RhAuCd<sub>2</sub>In<sub>2</sub> (space group P4mm, #99), superlattice period 1 + 1 by DFT-r2SCAN => computed E<sub>g</sub> 0.00 eV
Ga2RuIr (space group Fm-3m) by DFT-PBEsol => DOS near E<sub>F</sub> (about ±0.4 eV) 0.407 states/eV per atom
SrCaRh<sub>2</sub>O<sub>2</sub> (space group P-4m2, #115), superlattice period 1 + 1 by DFT-PBEsol => enthalpy of formation -1.29 eV atom⁻¹
Rh2PtAl4 (space group R-3m) by DFT-PBEsol => elastic stiffness c33 272.1 GPa, elastic stiffness c44 79.39 GPa, isotropic Poisson ratio (VRH) 0.287, aggregate compressional wave velocity V<sub>P</sub> 5.926 km/s, transverse elastic wave velocity in the polycrystal 3.239 km/s, Debye temperature (elastic) 438.9 K
Ca<sub>2</sub>Rh<sub>2</sub>SiGeN<sub>2</sub> (space group P2<sub>1</sub>/m, #11), superlattice period 2 + 2 by DFT-PBEsol => computed E<sub>g</sub> 0.00 eV
SiS2, sheet, two layers, parallel, S over S by DFT (LDA) => computed minimum direct energy gap 1.849 eV
AuSn4Sb (space group R-3m) by PET-OMat-S (machine-learned potential) => volume 29.0 Å^3/atom
LaAg<sub>2</sub>AlIn (space group I4mm, #107), superlattice period 1 + 1 by DFT-PBEsol => enthalpy of formation -0.35 eV atom⁻¹
Ca<sub>4</sub>NiCo<sub>3</sub> (space group Pmm2, #25) by MACE-MPA-0 (machine-learned potential) => enthalpy of formation 0.09 eV atom⁻¹
LaNiCuSi2 (space group P4/nmm) by DFT (LDA) => DOS near E<sub>F</sub> (about ±0.4 eV) 0.428 states/eV per atom
ordered Mo<sub>1.5</sub>W<sub>1.5</sub>Si (space group R-3, #148), superlattice period 2 + 2 by vdW-DF3-opt1 => volume 14.7 Å^3/atom
ZrTiMn2Co2Ga2 (space group P-4m2), 2 + 2 superlattice by DFT-r2SCAN (remark: doubtful) => magnetic moment per atom 1.05 μ_B/atom
VCrW<sub>6</sub> (space group Pmmm, #47), superlattice period 1 + 1 by DFT-r2SCAN => volume 15.1 Å^3/atom
ordered Hf<sub>0.5</sub>Zr<sub>0.5</sub>O<sub>2</sub> (space group P2<sub>1</sub>, #4), superlattice period 2 + 2 by HSE06+BSE => lowest direct exciton binding energy 0.574 eV, BSE refractive index at 589 nm 2.293
LaYAl<sub>2</sub>O<sub>6</sub> (space group P4/mmm, #123), superlattice period 1 + 1 by TASK (remark: doubtful) => hole conductivity effective mass (directional harmonic mean) 0.872 m_0
Nb10CuAg (space group Cmmm), 2 + 2 superlattice by DFT-PBEsol => DOS near E<sub>F</sub> (about ±0.4 eV) 0.974 states/eV per atom
ordered Zr<sub>0.5</sub>Ti<sub>0.5</sub>Pd<sub>2</sub> (space group Cmmm, #65) by DFT-r2SCAN => enthalpy of formation -0.71 eV atom⁻¹
MgMnMo<sub>2</sub>O<sub>8</sub> (space group P2, #3), superlattice period 1 + 1 by DFT-HSE06 => computed E<sub>g</sub> 1.98 eV
Mg<sub>2</sub>Cd<sub>4</sub>AlGa (space group C2/m, #12), superlattice period 2 + 2 by DFT-r2SCAN (remark: doubtful: it includes the strain energy of another functional's geometry) => enthalpy of formation 0.01 eV atom⁻¹
TaNbPt<sub>2</sub>Se<sub>6</sub>Te<sub>2</sub> (space group P3m1, #156), superlattice period 1 + 1 by optB88-vdW => DOS near E<sub>F</sub> (about ±0.4 eV) 0.358 states/eV per atom
MgAlGaSe<sub>4</sub> (space group P2, #3), superlattice period 2 + 2 by SCAN (remark: doubtful: it includes the strain energy of another functional's geometry) => enthalpy of formation -0.99 eV atom⁻¹
InAu2Bi (space group Amm2) by DFT-PBEsol => enthalpy of formation -0.13 eV atom⁻¹
Cd2TeSSe4 (space group C2/m), 2 + 2 superlattice by DFT (LDA) => volume 23.1 Å^3/atom
orthorhombic Ag<sub>3</sub>Sn by BEEF-vdW => DOS near E<sub>F</sub> (about ±0.4 eV) 0.270 states/eV per atom